Nb2RuPtSn2 in I-42d, (001) surface, ending in half a plane of RuPt over Nb2Sn2, from the bulk band edges by HSE06 → ionization energy 4.83 eV
(021)-oriented CoC4N2H4Cl2 surface in No. 65, 2 H termination above C2Cl, from the bulk band edges by r²SCAN+rVV10 → ionization energy 6.03 eV
(210)-oriented rock-salt calcium monotelluride surface, half a plane of CaTe termination above CaTe, from the bulk band edges by r²SCAN+rVV10 → ionization energy 4.83 eV
(11-2)-oriented Hf3ZrO8 surface in No. 2, 2 O termination above 2 O and 2 O, from the bulk band edges by HSE06 → ionization energy 7.89 eV
pentahydroborite (CaB2O(OH)6·2H2O), (001)-oriented surface, H termination above H, O (out of OH), H, H (out of OH) and O, from the bulk band edges by HSE06 → ionization energy 7.39 eV
(001)-oriented InGaN2 surface in No. 122, half a plane of N termination above InGa, from the bulk band edges by r²SCAN → ionization energy 6.10 eV
(110)-oriented Ta2Ni3S8 surface in No. 55, Ni termination above S, S and Ta, from the bulk band edges by HSE06 → ionization energy 6.07 eV
(100)-oriented β-silver vanadium trioxide surface in No. 8, half a plane of Ag termination above O, from the bulk band edges by HSE06 → ionization energy 7.42 eV
beta-Sr2CrO4 in Pna21, (100) surface, ending in O over Sr (out of SrO) and SrO, from the bulk band edges by r²SCAN+U → ionization energy 3.18 eV
(001)-oriented B-divanadium pentoxide surface in No. 15, O termination above O, from the bulk band edges by HSE06 → ionization energy 8.57 eV
(110)-oriented InV2O6 surface in No. 2, 2 O termination above 2 O and V2O, from the bulk band edges by HSE06 → ionization energy 6.94 eV
lanthanum phosphinate (La(H2PO2)3) in No. 2, (010)-oriented surface, HO termination above H, from the bulk band edges by HSE06 → ionization energy 7.31 eV
(21-34)-oriented Tm6ReO12 surface in No. 148, O (out of Tm6ReO12) termination above Tm6ReO11 (out of Tm6ReO12) and Tm6ReO12, from the bulk band edges by r²SCAN (remark: 4f levels left out) → ionization energy 4.22 eV
CdZnSe2 in Cm, (30-1) surface, ending in Cd2Zn2Se3 over Se, from the bulk band edges by r²SCAN+rVV10 → ionization energy 5.94 eV
(-111)-oriented K2PdS8O26 surface in No. 2, half a plane of O termination above O, from the bulk band edges by r²SCAN → ionization energy 7.71 eV
CoMnV4O12 in P1, (010) surface, ending in O (out of VO) over V (out of VO) and O, from the bulk band edges by r²SCAN+U → ionization energy 7.69 eV